DFT results

With hybrid DFT (HSE06), we obtain for a La atom occupying an Y lattice site in In3Sc2YN6 (space group P4/mmm, tetragonal) (substituted fraction x = 1/4) a substitution energy of 2.35 eV.
With hybrid DFT (HSE06), we obtain for a Te atom occupying a Bi lattice site in BiZnSrF (space group P4/nmm, tetragonal) (substituted fraction x = 1/8) (remark: doubtful: it includes the strain energy of another functional's geometry) a substitution energy of -0.35 eV.
Calculations on Cu substituting for Ru in Ru2AlSi (space group P4/mmm) (1 in 16) with DFT (r2SCAN) (remark: doubtful) yield a substitution energy of 1.03 eV.
Calculations on a Sn atom occupying a P lattice site (site 1 of 4) in Ga2PAs (space group Pm, monoclinic) (substituted fraction x = 1/8) with DFT-PBEsol yield a substitution energy of 1.75 eV.
Calculations on a Ti atom occupying an Y lattice site in HfSc4Y (space group Amm2, orthorhombic) (substituted fraction x = 1/6) with DFT-PBEsol yield a substitution energy of 0.28 eV.
Calculations on O substituting for N (site 3 of 6) in In7N6As (space group P1) (1 in 12) with DFT (r2SCAN) yield a substitution energy of -2.31 eV.
With DFT (LDA), we obtain for a S atom occupying a Se lattice site (site 1 of 3) in Sn5TeSe5 (space group P-1, triclinic) (substituted fraction x = 1/15) a substitution energy of -0.10 eV.
Calculations on a Cl atom occupying a N lattice site in B1 InN (substituted fraction x = 1/16) with PET-MAD-S 1.6 (machine-learned potential) yield a substitution energy of 0.56 eV.
With hybrid DFT (HSE06), we obtain for Ti substituting for Cd in zinc-blende CdSe (space group F-43m) (1 in 16) a substitution energy of -0.49 eV.
Calculations on a Hf atom occupying a Ti lattice site in cubic Al3Ti (substituted fraction x = 1/8) with hybrid DFT (HSE06) yield a substitution energy of 0.09 eV.
Calculations on W substituting for V in BaVS2O8 (space group R-3) (1 in 4) with hybrid DFT (HSE06) (remark: doubtful: it includes the strain energy of another functional's geometry) yield a substitution energy of 7.24 eV.
Calculations on a Cd atom occupying a Mg lattice site (12-fold site) in CuScMg2 (space group C2/m, monoclinic) (substituted fraction x = 1/16) with r2SCAN+D3(BJ) (remark: doubtful: it includes the strain energy of another functional's geometry) yield a substitution energy of -0.44 eV.
Calculations on an Au atom occupying a Pd lattice site (12-fold site) in InPd5Ge (space group P4/mmm, tetragonal) (substituted fraction x = 1/20) with DFT-PBEsol yield a substitution energy of 0.07 eV.
With DFT-PBEsol, we obtain for a P atom occupying a S lattice site (site 2 of 3) in orthorhombic Cu3AsS4 (substituted fraction x = 1/16) a substitution energy of 0.79 eV.
With DFT-PBEsol, we obtain for In substituting for Au (14-fold site) in BaAu8Cu4 (space group C2/m) (1 in 16) a substitution energy of -0.18 eV.
With SevenNet-0+D3(BJ) (machine-learned potential), we obtain for a Se atom occupying a S lattice site (site 1 of 2) in Ni3Cs2S4 (space group P63/mmc, hexagonal) (substituted fraction x = 1/16) a substitution energy of 0.36 eV.